{"formula": "aqueous Si–N bond cleavage in Si(NH2)2F-NHSiH3 (Si3N4 cluster model) by H2O with the assistance of H3PO4", "case": "explicit solvation by 3 further H2O, 1 mol dm⁻³ etchant, by an associative mechanism", "xc": "ωB97M-V/SMD//B3LYP-D4", "remark": "this method missed its lab check; probably overstates the barrier, as another protonated group would leave first; another of the molecules may react from a side branch more easily; ωB97M-V's Si-N barriers are far below those from measured etch rates", "in vacuo electronic energy contribution to the free energy of activation at 25 °C [kJ mol⁻¹]": 103.7, "continuum solvation contribution to the Gibbs energy of activation at 25 °C [kJ mol⁻¹]": -48.6, "zero-point correction to the Gibbs free energy barrier at 25 °C [kJ mol⁻¹]": 2.0, "thermal enthalpy term in the activation free energy at 25 °C [kJ mol⁻¹]": -0.6, "−TΔ‡S (25 °C) [kJ mol⁻¹]": 1.5}